Calculated properties

With LAK on r2SCAN geometries, we obtain for tetragonal SnO2 (P42/mnm) doped with 5.7×10²⁰ cm⁻³ Si (2.08% of the Sn sites) (neutral dopants in a periodic supercell, undoped r2SCAN lattice parameters, without SOC) (remark: not checked against measurements) a conduction electron group velocity as a fraction of the undoped band's at the filling level for one electron per dopant atom, corrected for folding by the dopant superlattice of 1, a spectral weight of the unfolded conduction band at the level corresponding to one electron per dopant of 99 %, a silicon admixture in the conduction band at the level reached if each dopant gave one electron of 0.5 % and a wavefunction weight of the undoped conduction band on the replaced atom, at the nominal Fermi level for one electron per impurity atom of 1.2 %.

With DFT (r2SCAN), we obtain for antimony-doped 4H-SiC (P6_3mc) containing 1.3×10²¹ cm⁻³ of substitutional Sb_C (2.78% of that sublattice) (periodic neutral impurity centers of 3m symmetry, hexagonal site with a first shell of 4 Si, pristine r2SCAN lattice vectors, non-SOC calculation) (remark: not checked against measurements; another form is close in energy, and other methods may prefer it) a band velocity renormalization v/v_undoped at the Fermi surface (corrected for Brillouin-zone folding) of 0.97, a spectral weight of the unfolded band at the Fermi surface of 71 %, a fraction of the band's weight on antimony at the Fermi surface of 5.4 % and a fraction of the band on the replaced host atom prior to doping, at the Fermi surface of 0.7 %.

Calculations on Te-doped 3C-SiC (F-43m, 7.6×10²⁰ cm⁻³, 1.56% of C sites substituted) (neutral dopants in a periodic supercell, undoped r2SCAN lattice parameters, without SOC) with LAK on r2SCAN geometries (remark: not checked against measurements; the mass is rough, as the band is strongly mixed) yield a band velocity renormalization v/v_undoped at the Fermi surface (corrected for Brillouin-zone folding) of 1.

Calculations on the P42/mnm phase of SnO2 containing 1.7×10²¹ bromine atoms per cm³ in place of 3.12% of its oxygen atoms (periodic array of neutral dopants, at the undoped r2SCAN lattice, site symmetry m, no spin-orbit coupling) with DFT (r2SCAN) (remark: not checked against measurements; another form is close in energy, and other methods may prefer it) yield a band velocity renormalization v/v_undoped at the Fermi surface (corrected for Brillouin-zone folding) of 0.96, a spectral weight of the unfolded band at the Fermi surface of 93 %, a fraction of the band's weight on bromine at the Fermi surface of 2.2 % and a fraction of the band on the replaced host atom prior to doping, at the Fermi surface of 1.5 %.

Calculations on crystalline InGaZnO4 (R3m) at a substitutional Ge doping level of 1.4×10²¹/cm³ (Ga-site fraction 11.1%) (crystalline, Ga and Zn in distinct layers, ordered neutral dopants, lattice constants fixed at pristine r2SCAN values, SOC neglected) with DFT (r2SCAN) (remark: not checked against measurements) yield a band velocity renormalization v/v_undoped at the Fermi surface (corrected for Brillouin-zone folding) of 1.01, a spectral weight of the unfolded band at the Fermi surface of 97 %, a fraction of the band's weight on germanium at the Fermi surface of 3.7 % and a fraction of the band on the replaced host atom prior to doping, at the Fermi surface of 1.8 %.

Calculations on crystalline InGaZnO4 (R3m) at a substitutional Sc doping level of 3.1×10²¹/cm³ (Zn-site fraction 25%) (crystalline, Ga and Zn in distinct layers, ordered neutral dopants, lattice constants fixed at pristine r2SCAN values, SOC neglected) with TASK on r2SCAN geometries (remark: not checked against measurements) yield a band velocity renormalization v/v_undoped at the Fermi surface (corrected for Brillouin-zone folding) of 1, a spectral weight of the unfolded band at the Fermi surface of 97 %, a fraction of the band's weight on scandium at the Fermi surface of 1.3 % and a fraction of the band on the replaced host atom prior to doping, at the Fermi surface of 1.9 %.

With DFT (r2SCAN), we obtain for SnO2 (P42/mnm) with Si on 4.17% of the Sn sites (1.1×10²¹ cm⁻³) (periodic array of neutral dopants, at the undoped r2SCAN lattice, no spin-orbit coupling) (remark: not checked against measurements) a conduction electron group velocity as a fraction of the undoped band's at the filling level for one electron per dopant atom, corrected for folding by the dopant superlattice of 0.99, a spectral weight of the unfolded conduction band at the level corresponding to one electron per dopant of 98 %, a silicon admixture in the conduction band at the level reached if each dopant gave one electron of 0.9 % and a wavefunction weight of the undoped conduction band on the replaced atom, at the nominal Fermi level for one electron per impurity atom of 2.2 %.

With HSE06 on r2SCAN geometries, we obtain for crystalline InGaZnO4 (R3m) at a substitutional Al doping level of 1.4×10²¹/cm³ (Ga-site fraction 11.1%) (crystalline, Ga and Zn in distinct layers, ordered neutral dopants, lattice constants fixed at pristine r2SCAN values, SOC neglected) (remark: not checked against measurements) a conduction electron group velocity as a fraction of the undoped band's at the filling level for one electron per dopant atom, corrected for folding by the dopant superlattice of 0.99, a spectral weight of the unfolded conduction band at the level corresponding to one electron per dopant of 99 %, an aluminum admixture in the conduction band at the level reached if each dopant gave one electron of 0.6 % and a wavefunction weight of the undoped conduction band on the replaced atom, at the nominal Fermi level for one electron per impurity atom of 1.8 %.

Calculations on InP (F-43m) with C on 6.25% of the P sites (1.2×10²¹ cm⁻³) (periodic array of neutral dopants, at the undoped r2SCAN+rVV10 lattice, no spin-orbit coupling) with HSE06 on r2SCAN geometries (remark: not checked against measurements) yield a band velocity renormalization v/v_undoped at the Fermi surface (corrected for Brillouin-zone folding) of 0.98, a spectral weight of the unfolded band at the Fermi surface of 98 %, a fraction of the band's weight on carbon at the Fermi surface of 5.2 % and a fraction of the band on the replaced host atom prior to doping, at the Fermi surface of 4.6 %.

Calculations on β-Ga2O3 (C2/m) with In on 8.33% of the Ga sites (3.2×10²¹ cm⁻³) (periodic array of neutral dopants, site beside 6 O, at the undoped r2SCAN lattice, no spin-orbit coupling) with LAK on r2SCAN geometries (remark: not checked against measurements) yield a conduction electron group velocity as a fraction of the undoped band's at the filling level for one electron per dopant atom, corrected for folding by the dopant superlattice of 1, a spectral weight of the unfolded conduction band at the level corresponding to one electron per dopant of 98 %, an indium admixture in the conduction band at the level reached if each dopant gave one electron of 6.2 % and a wavefunction weight of the undoped conduction band on the replaced atom, at the nominal Fermi level for one electron per impurity atom of 4.0 %.

Calculations on crystalline InGaZnO4 (R3m) at a substitutional Ta doping level of 1.4×10²¹/cm³ (Ga-site fraction 11.1%) (crystalline, Ga and Zn in distinct layers, ordered neutral dopants, lattice constants fixed at pristine r2SCAN values, SOC neglected) with HSE06 on r2SCAN geometries (remark: not checked against measurements) yield a band velocity renormalization v/v_undoped at the Fermi surface (corrected for Brillouin-zone folding) of 1.02, a spectral weight of the unfolded band at the Fermi surface of 95 %, a fraction of the band's weight on tantalum at the Fermi surface of 2.1 % and a fraction of the band on the replaced host atom prior to doping, at the Fermi surface of 2.1 %.

With DFT (r2SCAN), we obtain for GaN (P63mc) with Ge on 1.39% of the N sites (6.1×10²⁰ cm⁻³) (periodic array of neutral dopants, at the undoped r2SCAN lattice, no spin-orbit coupling) (remark: not checked against measurements) a band velocity relative to the undoped band's (corrected for the array's band folding, valence band, at the level that one hole per dopant would reach) of 0.97, a percentage of spectral weight left in the unfolded valence band at the level reached if each dopant contributed one hole of 68 %, a share of the band on Ge (valence band, at the level that one hole per dopant would reach) of 0.2 % and a share of the band on the replaced atom before doping (valence band, at the level that one hole per dopant would reach) of 1.1 %.

With TASK on r2SCAN geometries, we obtain for ZnO:Mo (P6₃mc) with [Mo] = 8.8×10²⁰ cm⁻³ (2.08% of Zn sites) (neutral dopants in a periodic supercell, undoped r2SCAN lattice parameters, without SOC) (remark: not checked against measurements) a band velocity renormalization v/v_undoped at the Fermi surface (corrected for Brillouin-zone folding) of 0.95, a spectral weight of the unfolded band at the Fermi surface of 92 %, a fraction of the band's weight on molybdenum at the Fermi surface of 3.4 % and a fraction of the band on the replaced host atom prior to doping, at the Fermi surface of 0.9 %.

Calculations on Si3Ge:In (P-4m2, [In] = 3.8×10²⁰ cm⁻³, 1.04% of Si sites) (ordered alloy, periodic array of neutral dopants, site beside 2 Si and 2 Ge, at the undoped r2SCAN lattice, site symmetry mm2, no spin-orbit coupling) with LAK on r2SCAN geometries (remark: not checked against measurements; another form is close in energy, and other methods may prefer it; the mass is rough, as the band is strongly mixed) yield a band velocity renormalization v/v_undoped at the Fermi surface (corrected for Brillouin-zone folding) of 0.88.

With HSE06 on r2SCAN geometries, we obtain for Fd-3m Si_(1−x)Sb_x with x = 1.56% (7.7×10²⁰ substitutional Sb atoms per cm³) (neutral dopants in a periodic supercell, undoped r2SCAN lattice parameters, without SOC) (remark: not checked against measurements) a band velocity renormalization v/v_undoped at the Fermi surface (corrected for Brillouin-zone folding) of 1.01, a spectral weight of the unfolded band at the Fermi surface of 91 %, a fraction of the band's weight on antimony at the Fermi surface of 5.8 % and a fraction of the band on the replaced host atom prior to doping, at the Fermi surface of 1.6 %.

With LAK on r2SCAN geometries, we obtain for nitrogen-doped 4H-SiC (P6_3mc) containing 1.0×10²¹ cm⁻³ of substitutional N_C (2.08% of that sublattice) (neutral impurity under periodic boundary conditions, cubic-like (k) site surrounded by 4 Si, site-symmetry group 3m, cell held at the undoped r2SCAN lattice, without spin-orbit coupling) (remark: not checked against measurements; another form is close in energy, and other methods may prefer it) a band velocity renormalization v/v_undoped at the Fermi surface (corrected for Brillouin-zone folding) of 1.02, a spectral weight of the unfolded band at the Fermi surface of 98 %, a fraction of the band's weight on nitrogen at the Fermi surface of 3.0 % and a fraction of the band on the replaced host atom prior to doping, at the Fermi surface of 0.9 %.